EAM (force field) predicts that Fe2Ni7 (P-62m) (+2.4% biaxial strain in the (10-10) plane, other dimensions held) has a ΔE vs. the undeformed cell of 15.14 meV per atom and a mean biaxial stress (tension positive) of 8.504 GPa.
SevenNet-0 (machine-learned potential) predicts that PbLa₂Se₃ (P3̄m1) has a mean atomic volume of 29.9 Å³ per atom.
MACE-MPA-0 (machine-learned potential) gives WV₂C (Cmcm) a formation energy per atom of -0.16 eV per atom.
HSE06+D3 gives Hf₂Pt₂S₃Se₅ (P3m1) a computed Eg of 0.82 eV.